Computed values

crystal, symmetry, functional, result
ZrO(ClO2)2, "P4bm, #100", r2SCAN+rVV10, theoretical density 2.87 g cm⁻³; signed distance to the hull of all other phases (positive above) 364 meV/atom; crystal binding energy relative to isolated atoms 4.00 eV/atom
KPd3B, P6/mmm, r²SCAN, formation energy -0.23 eV/atom